model 2 of an amorphous SiO2 film on amorphous InGaZnO4, Zn atom (bonded to 3 O at 1.90 to 2.11 Å and 1 N at 1.96 Å; bonded to the added N; 1.3 Å into the amorphous InGaZnO4 from the interface) at an O vacancy with added N (charge +1; 2.2 Å into the amorphous InGaZnO4 from the interface) in a stack | PBEsol ΔSCF on HSE06 geometries (remark: atoms' shifts narrowly missed their lab check; one small model of the interface; includes a wider rearrangement of the stack; atoms move off their sites) | Zn 2p core-level shift relative to the same atom in the defect-free structure: 0.14 eV | initial-state part of the defect-induced Zn 2p BE shift (same atom, with vs. without the defect): 0.32 eV | contribution of final-state screening to the zinc 2p XPS shift compared with the same atom without the defect: -0.18 eV
gallium zinc oxide (amorphous, 1 Ga per 5 Zn), Zn atom (with a share of the trapped electrons; neighbours O at 1.93 and 1.96 Å; H at 2.05 Å; nearest metal Zn at 2.35 Å; 1.82 Å from the defect) at an O vacancy with one H 2.6 Å away (charge -1; as H on metal; the missing O was bonded to 1 Ga and 2 Zn; the metals nearest to the vacant site are Zn at 1.4 Å, Zn at 1.5 Å, Zn at 1.8 Å, Ga at 2.5 Å and Zn at 2.9 Å) | LAK ΔSCF on r²SCAN geometries (remark: not checked against measurements; a learned potential made the glass; it may ionize in a larger cell; metals trap two of the electrons, and in HSE06 such forms are almost never as stable as charge +1; without the cell's charged background, about 0.2 eV higher per unit of positive charge) | E_B(Zn 2p) − ⟨E_B(Zn 2p, defect-free film)⟩: 0.24 eV
amorphous oxide with a metal composition of In:Ga:Zn = 10:1:1, Zn atom (neighbours O at 2.02, 2.05, 2.07, 2.11 and 2.42 Å; H at 1.85 Å; nearest metal Ga at 2.82 Å; 1.85 Å from the defect) at interstitial H (charge -1; as H on metal; nearest metals Zn at 1.9 Å, Ga at 2.0 Å, In at 2.1 Å, In at 3.1 Å and In at 3.1 Å) | LAK ΔSCF on r²SCAN geometries (remark: not checked against measurements; a learned potential made the glass; usually not the lowest form at this charge; without the cell's charged background, about 0.2 eV higher per unit of positive charge) | E_B(Zn 2p) − ⟨E_B(Zn 2p, defect-free film)⟩: 0.37 eV
amorphous Ga-Zn oxide (Ga:Zn = 2:1), Zn atom (with a share of the trapped electrons; neighbours O at 1.95, 1.96 and 2.04 Å; nearest metal Ga at 2.33 Å; 3.9 Å from the defect) at interstitial H (charge -1; as a hydroxyl; nearest metals Zn at 2.3 Å, Ga at 2.4 Å, Zn at 2.9 Å, Ga at 2.9 Å and Ga at 3.1 Å) | HSE06 ΔSCF on r²SCAN geometries (remark: not checked against measurements; a learned potential made the glass; metals trap two of the electrons; includes a lasting rearrangement of the glass; without the cell's charged background, about 0.2 eV higher per unit of positive charge) | E_B(Zn 2p) − ⟨E_B(Zn 2p, defect-free film)⟩: -0.84 eV
amorphous In-Ga-Zn oxide (In:Ga:Zn = 1:1:2), Zn atom (with a share of the trapped electrons; neighbours O at 1.98, 2.00 and 2.22 Å; nearest metal In at 2.67 Å; 1.42 Å from the defect) at an O vacancy with one H 3.7 Å away (charge -1; as H on metal; the missing O was bonded to 2 Ga and 1 Zn; the metals nearest to the vacant site are Zn at 1.4 Å, In at 1.9 Å, Zn at 2.3 Å, Ga at 3.0 Å and Zn at 3.3 Å) | r²SCAN ΔSCF (remark: not checked against measurements; a learned potential made the glass; metals trap two of the electrons, and in HSE06 such forms are almost never as stable as charge +1; without the cell's charged background, about 0.2 eV higher per unit of positive charge) | E_B(Zn 2p) − ⟨E_B(Zn 2p, defect-free film)⟩: 0.18 eV
amorphous In-Zn oxide (In:Zn = 1:5), Zn atom (with a share of the trapped electrons; neighbours O at 1.95, 1.95 and 2.07 Å; nearest metal In at 2.68 Å; 1.95 Å from the defect) at an O vacancy (charge 0; the missing O was bonded to 2 In and 2 Zn; nearest metals In at 1.2 Å, Zn at 2.0 Å, In at 2.5 Å, Zn at 2.7 Å and Zn at 3.6 Å) | LAK ΔSCF on r²SCAN geometries (remark: not checked against measurements; a learned potential made the glass) | E_B(Zn 2p) − ⟨E_B(Zn 2p, defect-free film)⟩: -0.08 eV
gallium zinc oxide (amorphous, 5 Ga per 1 Zn), Zn atom (neighbours O at 1.86, 1.87, 2.11 and 2.42 Å; nearest metal Ga at 2.81 Å; 2.44 Å from the defect) at an O vacancy (charge +2; the missing O was bonded to 2 Ga and 1 Zn; nearest metals Ga at 1.8 Å, Zn at 2.4 Å, Ga at 2.5 Å, Ga at 3.2 Å and Ga at 3.5 Å) | r²SCAN ΔSCF (remark: not checked against measurements; a learned potential made the glass; without the cell's charged background, about 0.2 eV higher per unit of positive charge) | E_B(Zn 2p) − ⟨E_B(Zn 2p, defect-free film)⟩: 0.86 eV
indium zinc oxide (amorphous, 1 In per 2 Zn), Zn atom (with a share of the trapped electrons; neighbours O at 1.98, 2.03 and 2.04 Å; nearest metal Zn at 2.35 Å; 2.24 Å from the defect) at interstitial H (charge -1; as a hydroxyl; nearest metals Zn at 2.2 Å, In at 2.5 Å, Zn at 2.5 Å, Zn at 2.6 Å and Zn at 2.7 Å) | HSE06 ΔSCF on r²SCAN geometries (remark: not checked against measurements; a learned potential made the glass; it may ionize in a larger cell; metals trap two of the electrons, and in HSE06 such forms are almost never as stable as charge +1; includes a lasting rearrangement of the glass; without the cell's charged background, about 0.2 eV higher per unit of positive charge) | E_B(Zn 2p) − ⟨E_B(Zn 2p, defect-free film)⟩: -0.24 eV
amorphous InGaZnO4 (cooled at 270 K/ps), Zn atom (neighbours O at 1.93, 2.01 and 2.02 Å; H at 1.65 Å; nearest metal Zn at 2.98 Å; 1.65 Å from the defect) at an O vacancy with one H 4.0 Å away (charge +1; as H on metal; the missing O was bonded to 1 In and 2 Zn; the metals nearest to the vacant site are Zn at 1.8 Å, In at 2.2 Å, Zn at 2.3 Å, In at 2.8 Å and Ga at 3.1 Å) | HSE06 ΔSCF on r²SCAN geometries (remark: not checked against measurements; a learned potential made the glass; includes a lasting rearrangement of the glass; without the cell's charged background, about 0.2 eV higher per unit of positive charge) | E_B(Zn 2p) − ⟨E_B(Zn 2p, defect-free film)⟩: 0.27 eV
amorphous oxide with a metal composition of In:Ga:Zn = 5:1:6, Zn atom (neighbours O at 1.94, 2.00 and 2.01 Å; H at 1.66 Å; nearest metal Zn at 2.95 Å; 1.66 Å from the defect) at interstitial H (charge -1; as H on metal; nearest metals Zn at 1.7 Å, Zn at 1.8 Å, Zn at 2.9 Å, Zn at 2.9 Å and In at 3.1 Å) | r²SCAN ΔSCF (remark: not checked against measurements; a learned potential made the glass; usually not the lowest form at this charge; without the cell's charged background, about 0.2 eV higher per unit of positive charge) | E_B(Zn 2p) − ⟨E_B(Zn 2p, defect-free film)⟩: -0.03 eV
gallium zinc oxide (amorphous, 1 Ga per 2 Zn), Zn atom (neighbours O at 1.96, 2.03, 2.09, 2.19 and 2.42 Å; nearest metal Zn at 2.79 Å), defect-free quenched configuration #7 | LAK ΔSCF on r²SCAN geometries (remark: not checked against measurements; a learned potential made the glass) | E_B(Zn 2p) − ⟨E_B(Zn 2p, defect-free film)⟩: 0.32 eV
amorphous oxide with a metal composition of In:Ga:Zn = 1:2:1, Zn atom (neighbours O at 1.98, 2.01, 2.06, 2.08 and 2.16 Å; nearest metal Zn at 2.99 Å), defect-free quenched configuration #5 | HSE06 ΔSCF on r²SCAN geometries (remark: not checked against measurements; a learned potential made the glass) | E_B(Zn 2p) − ⟨E_B(Zn 2p, defect-free film)⟩: -0.46 eV
zinc-blende ZnS [F-43m], aluminum at the zinc position, charge +1, atom: Zn with 4 S at 2.32 to 2.40 Å, 3.8 Å from the defect | r²SCAN ΔSCF (remark: such values missed their lab check, which had only other elements) | Zn 2p binding energy shift with respect to the pristine bulk: 0.46 eV | initial-state term of ΔE_B(Zn 2p) (defective minus perfect crystal): 0.45 eV | core-hole screening component of the zinc 2p XPS chemical shift vs. the defect-free crystal: 0.01 eV
amorphous In-Zn oxide (In:Zn = 1:3), Zn atom (with a share of the trapped electrons; neighbours O at 1.97, 2.09 and 2.12 Å; nearest metal In at 2.55 Å; 4.7 Å from the defect) at interstitial H (charge -1; as a hydroxyl; nearest metals In at 2.6 Å, Zn at 2.7 Å, In at 2.7 Å, Zn at 2.9 Å and Zn at 2.9 Å) | LAK ΔSCF on r²SCAN geometries (remark: not checked against measurements; a learned potential made the glass; it may ionize in a larger cell; metals trap two of the electrons, and in HSE06 such forms are almost never as stable as charge +1; includes a lasting rearrangement of the glass; without the cell's charged background, about 0.2 eV higher per unit of positive charge) | E_B(Zn 2p) − ⟨E_B(Zn 2p, defect-free film)⟩: 0.27 eV
indium zinc oxide (amorphous, 2 In per 1 Zn), nearest metal to an H on metal at interstitial H (charge -1) | LAK ΔSCF on r²SCAN geometries (remark: not checked against measurements; a learned potential made the glass; without the cell's charged background, about 0.2 eV higher per unit of positive charge; some sites may ionize in a larger cell; some sites include a lasting rearrangement of the glass; most sites probably have a lower form) | mean Zn 2p core-level binding-energy shift over 16 Zn sites (relative to the Zn mean in the defect-free film): 0.04 eV | Zn 2p CLS (min. of 16 Zn sites, site BE minus average Zn BE in the defect-free film): -0.43 eV | maximum ΔE_B(Zn 2p) over 16 Zn-occupied sites, referenced to the mean for Zn in the defect-free film: 0.50 eV | mean Zn 2p binding-energy shift of the 11 sites coordinated by 3 O and 1 H, referenced to the mean for Zn in the defect-free film: 0.08 eV | mean Zn 2p binding-energy shift of the 4 sites coordinated by 4 O and 1 H, referenced to the mean for Zn in the defect-free film: 0.00 eV
amorphous oxide with a metal composition of In:Ga:Zn = 5:1:3, Zn atom (neighbours O at 1.90, 2.00 and 2.05 Å; H at 1.62 Å; nearest metal In at 2.75 Å; 1.62 Å from the defect) at an O vacancy holding one H (charge -1; as H on metal; the missing O was bonded to 3 In and 1 Zn; nearest metals In at 2.0 Å, In at 2.0 Å, Zn at 2.3 Å, In at 2.5 Å and In at 3.7 Å) | LAK ΔSCF on r²SCAN geometries (remark: not checked against measurements; a learned potential made the glass; it may ionize in a larger cell; metals trap two of the electrons, and in HSE06 such forms are almost never as stable as charge +1; without the cell's charged background, about 0.2 eV higher per unit of positive charge) | E_B(Zn 2p) − ⟨E_B(Zn 2p, defect-free film)⟩: -0.56 eV